Crystal & Symmetry & System & Functional & Remark & Result \\
\hline
wurtzite GaN & P63mc & As on N's site next to interstitial N, net spin 1 μB at charge +2 and 0 μB at charge +1 & r²SCAN & it has rearranged away from the named sites; one charge is never the lowest (negative U); the pair isn't bound at some charges; this method missed its lab check & transition level ε(+/2+) measured from the VBM 0.67 eV; transition level ε(+/2+) measured down from the CBM 1.70 eV \\
hydroxylated wurtzite ZnO(10-10), with 3.0 terminal OH, 3.0 bridging OH and 3.0 H2O per nm² & - & N atom (in C8H25HfN4; bonded to 2 C and Hf; one of 3 alike) of reacted Hf(NMe2)4 (turned into C8H25HfN4 (with H from the slab, on O)), coverage 0.75 per nm² & PBEsol ΔSCF on r2SCAN+rVV10 geometries & its lab check passed, but had no case like this; other products may be lower & N 1s BE (vs. E_vac of the adsorbate-free surface, one-point calibration to experiment) 402.42 eV \\
N-on-O substitutional defect near the amorphous Al2O3/amorphous InGaZn4O7 heterointerface & - & interface 1, depth 2.2 Å into a-InGaZn4O7, 4 zinc neighbors & HSE & one site in one model; a metastable level; includes a wider rearrangement of the stack; not converged with the cell's size; this method missed its lab check & thermodynamic transition level ε(+3/+2) relative to the valence band maximum of amorphous InGaZn4O7 1.22 eV; separation between the amorphous InGaZn4O7 conduction-band edge and the +3/+2 trap level, E_C − E_t 1.26 eV; thermodynamic transition level ε(+3/+2) relative to the valence band maximum of amorphous Al2O3 1.01 eV; separation between the amorphous Al2O3 conduction-band edge and the +3/+2 trap level, E_C − E_t 4.43 eV \\
reaction TiO(CH3CH(CH3)O)* → Ti(CH3CH(CH3)O)* + O* on N/Ti-terminated TiN(100) & - & - & optB88-vdW//rev-vdW-DF2 & this method puts whole depositions too far uphill & reaction energy for separately adsorbed reactants and products 2.37 eV \\
Zr silicate Zr-O scission by HF with H3O⁺ (aqueous, cluster model Zr(OH)3-OSi(OH)3) & - & microsolvated by 3 additional H2O, c(preassociated etchant) = 1 mol/L, entering ligand first adds to the metal center & ωB97M-V/SMD//B3LYP-D4 & this method missed its lab check; includes the metal's uptake of water; the metal may hold too few waters; forms with a further bridge, which can be much lower, were left out & relative Gibbs energy of TS2 (3 H transfers, 25 °C, separated reactants = 0) -84.8 kJ mol⁻¹; free energy at 25 °C of the third activated complex (cleavage of the Zr-O bond) with the separated reactants taken as zero -68.1 kJ mol⁻¹ \\
Ga2O3 (amorphous) & - & O atom (neighbours Ga at 1.87 Å (which has 4 O), Ga at 1.91 Å (3 O), Ga at 1.95 Å (5 O); 3.55 Å from the defect) at an O vacancy (charge 0; the missing O was bonded to 4 Ga; nearest metals Ga at 2.0 Å, Ga at 2.1 Å, Ga at 2.3 Å, Ga at 2.3 Å and Ga at 3.1 Å), 1 eV broadening, energies calibrated against the measured ZnO peak & r2SCAN with half a core hole & not checked against measurements; a learned potential made the glass & O K-edge XAS peak cross-section (1st of 2 peaks) 1.30 Mb; O K-edge XAS peak cross-section (peak 2 of 2) 0.94 Mb \\
saddle point for the gas-phase In(CH3)3 + Si2Cl6 → In(SiCl3)(CH3)2 + SiCl3CH3 silylation reaction & - & singlet pathway, elementary step 2 of 2 & ωB97X-D3(BJ) & - & distance between the In and C atoms whose bond is broken in the reaction 2.99 Å; Mayer bond order (MBO) of the In–C bond cleaved during the reaction 0.13; length of the silicon–silicon bond that breaks during the reaction 2.54 Å; Mayer bond order of the silicon–silicon bond that breaks during the reaction 0.67; separation of the indium and silicon atoms between which the reaction forms a bond 3.24 Å; Mayer bond index of the In-Si bond that the reaction creates 0.10 \\
clean β2(2×4)-reconstructed GaAs(001) & - & reaction PH2C(CH3)3(g) → PHC(CH3)3* + H* (dissociative adsorption) at the two atoms of one dimer (bare As and bare As), top-layer dimer, 2.55 nm² cell & HSE06-D3(BJ)//r2SCAN+rVV10 & not checked against measurements & overall reaction energy, from the separated reactants to the product -0.55 eV \\
zinc blende AlN with Mg on 12.5% of the cation sites and Zr on 12.5% of the cation sites & - & stress-free, one quasi-random Al36Mg6Zr6N48 cell & r2SCAN+rVV10 & not checked against measurements & total energy relative to the wurtzite structure 41.2 meV per formula unit \\
amorphous mixed oxide of indium, gallium and zinc in the atomic proportions 1:4:1 & - & O atom (bonded to 2 Ga and 1 Zn; 2.84 Å from the defect) at an O vacancy holding two H (charge +2; as one H on metal and a hydroxyl; the missing O was bonded to 1 In, 1 Ga and 1 Zn; nearest metals Ga at 2.1 Å, Zn at 2.2 Å, In at 2.7 Å, Ga at 2.8 Å and Zn at 3.1 Å) & HSE06 on r2SCAN geometries & such values missed their lab check; a learned potential made the glass & ¹⁷O C_Q 6.02 MHz \\
amorphous mixed oxide of indium, gallium and zinc in the atomic proportions 1:2:1 & - & O atom (bonded to 1 Ga and 3 Zn; 3.68 Å from the defect) at an O vacancy (charge +2; the missing O was bonded to 1 In, 2 Ga and 1 Zn; nearest metals In at 2.2 Å, Ga at 2.3 Å, Ga at 2.3 Å, Zn at 2.4 Å and Ga at 3.2 Å) & HSE06 on r2SCAN geometries & such values missed their lab check; a learned potential made the glass; includes a lasting rearrangement of the glass & ¹⁷O C_Q -3.47 MHz \\
interstitial H near the interface of nitrided SiO2 on 4H-SiC(11-20) & - & 4.9 Å into the amorphous SiO2 from interface 2, bonded to 1 O at charge +1, bonded to 1 Si at charge -1 & TASK & one site in one model; shallow levels aren't counted; its depth differs with its charge & stable charge state at the VBM of 4H-SiC 1 e; stable charge state at the CBM of 4H-SiC -1 e \\